Simulation summary

formula, symmetry, case, theory, remark, formation energy with the Fermi level at midgap [eV]
MgHg3Te4, P-43m, "Li on Mg's site, in the growth that favours it most", r²SCAN+rVV10 with HSE06 band edges, -, 0.35
cubic In4As3P, P-43m, "missing P atom (v_P), under the most favorable growth conditions for the defect", r²SCAN+rVV10 with HSE06 band edges, further charges may be stable, 1.83
rhombohedral Ge4TeSe3, R3m, "F replacing Te (F_Te), under the most favorable growth conditions for the defect", r²SCAN+rVV10 with HSE06 band edges, further charges may be stable, 1.17
monoclinic Sr6SeS5, C2/m, "missing S atom (v_S), at (0, 0.33, 0), Wyckoff 4g, synthesis conditions most conducive to this defect", r²SCAN+rVV10 with HSE06 band edges, further charges may be stable, -0.70
rhombohedral GaInZnO4, R3m, "Mg interstitial (Mg_i), under the most favorable growth conditions for the defect", r²SCAN with HSE06 band edges, further charges may be stable, -0.07
monoclinic Al3ScN4, Cm, "Zr replacing Sc (Zr_Sc), under the most favorable growth conditions for the defect", r²SCAN with HSE06 band edges, further charges may be stable, 0.17
h-BN, P63/mmc, "Ge replacing B (Ge_B), under the most favorable growth conditions for the defect", r²SCAN+rVV10 with HSE06 band edges, "The perfect crystal gains by a distortion that a defect or a carrier set off in another calculation, so it is probably unstable at 0 K, and these numbers are for the undistorted form", 3.87
alpha-Mo3Bi2O12, -, "missing Mo atom (v_Mo), Wyckoff 4e, fractional coordinates (0.26, 0.13, 0.8), defect formation energy minimized over allowed chemical potentials", r²SCAN with HSE06 band edges, -, 5.08
monoclinic BaSiP2O8, C2/m, "K replacing Ba (K_Ba), under the most favorable growth conditions for the defect", r²SCAN with HSE06 band edges, further charges may be stable, -1.18
TaOI2, C2/m, "O vacancy, in equilibrium with the phases into which the crystal would decompose", r²SCAN+rVV10 with HSE06 band edges, -, 1.96
monoclinic HfO2, P21/c, "Y replacing Hf (Y_Hf), under the most favorable growth conditions for the defect", r²SCAN with HSE06 band edges, -, -0.02
orthorhombic Bi2Ba2O7, Imma, "Sn replacing Bi (Sn_Bi), 4d site at (0.25, 0.25, 0.75), in equilibrium with the decomposition phases", r²SCAN with HSE06 band edges, -, 1.59